Calculations on Zn on Ga's site next to Zn on Ga's site in wurtzite GaN [P63mc] (charge -1, spin 1/2, about Cs symmetry, nucleus: Ga with 4 N at 1.93 to 1.95 Å, 1.93 Å from the atom with the most spin) with hybrid DFT (HSE06) yield a quadrupole coupling eQVzz/h of ⁶⁹Ga of -3.12 MHz, a field-gradient asymmetry η of 0.69, a net spin on the atom (in its Voronoi cell) of -0.004 electrons, a net s spin on the atom (in its PAW sphere) of -0.005 electrons, a net p spin on the atom (in its PAW sphere) of -0.010 electrons and a net d spin on the atom (in its PAW sphere) of 0.008 electrons.